Zr₂HfC (P3̄1m) by r²SCAN -> computed band gap 0.00 eV
AlSc₄LiS₈ (F4̄3m) by GW (G0W0@r2SCAN) -> computed band gap 2.84 eV
BiLiS₂ (Pnma) by r2SCAN+rVV10 -> computed band gap 1.83 eV
LiK₃SiO₄ (P2₁/c) by HSE06 -> computed band gap 5.53 eV
Sn₂BaAsN (Pc) by r²SCAN -> computed band gap 1.06 eV
SnCu₄Te₄ (P2/m) by r2SCAN+rVV10 -> computed band gap 0.00 eV
Pb₂Ba₂Na₄Te₃ (R3̄m) by HSE06 with spin-orbit coupling -> computed band gap 0.26 eV
BN (R3m) by HSE06+D3 -> computed band gap 7.20 eV; vs measured: BN (phase not stated): band gap 6.4 eV (300 K, indirect)
Nb₂TiO₄ (Pm) by r2SCAN+U -> computed band gap 0.00 eV
Y₅B (R3̄m) by r²SCAN -> computed band gap 0.00 eV
HBO₂ (P2₁2₁2₁) by HSE06 -> computed band gap 8.97 eV
Cu₂SiO₄ (I4₁/amd) by r2SCAN+U -> computed band gap 2.37 eV